r2SCAN run on hexagonal Sr₂CuAgAs₂ in #187 finished: ΔEf = -0.91 eV per atom
r2SCAN run on ZrNiH in Cmcm finished: principal EFG component Vzz at the Zr site = 4.88 ×10²¹ V/m², Zr-site field-gradient asymmetry parameter = 0.42, Zr quadrupolar coupling magnitude = 20.8 MHz, maximum zirconium nuclear quadrupole resonance (NQR) frequency = 6.03 MHz, principal EFG component Vzz at the Ni site = 5.57 ×10²¹ V/m², Ni-site field-gradient asymmetry parameter = 0.30
r2SCAN+rVV10 shifted to the HSE06 gap run on orthorhombic calcium chloride in #58 finished: refractive index along the a axis at 589 nm = 1.67, nb(589 nm) = 1.67, c-axis refractive index at 589 nm = 1.70; vs measured: refractive index 1.605 (hydrophilite, at 589 nm), refractive index 1.52 (at 589 nm, 298 K)
r2SCAN run on monoclinic LiCaMoO₄Cl in #11 finished: electron effective mass along the c axis = 2.0 m₀, electron mass parallel to the b-axis = 4.2 m₀, effective electron mass in the a direction = 38 m₀
r2SCAN run on SrCaAgIn in F-43m finished: Bader partial charge averaged over Sr sites = 1.28 e, Bader partial charge averaged over Ca sites = 1.34 e, Bader partial charge averaged over Ag sites = -1.17 e, Bader partial charge averaged over In sites = -1.45 e
r2SCAN run on Cu2GaSe3 in Imm2 finished: imaginary part of the interband dielectric function at 0.5 eV = 24, imaginary part of the interband dielectric function at 0.75 eV = 12, imaginary part of the interband dielectric function at 1 eV = 5.3, imaginary part of the interband dielectric function at 1.25 eV = 1.7, imaginary part of the interband dielectric function at 1.5 eV = 0.92, imaginary part of the interband dielectric function at 2 eV = 0.56
r2SCAN run on monoclinic Ti₈C₂N₃ in #12 finished: CIELAB lightness L* = 77, CIE a* = -1, CIE b* = 6, chroma (C*ab) = 6
r2SCAN run on ScGeSe in P4/nmm finished: Bader partial charge averaged over Sc sites = 1.69 e, Bader partial charge averaged over Ge sites = -0.50 e, Bader partial charge averaged over Se sites = -1.20 e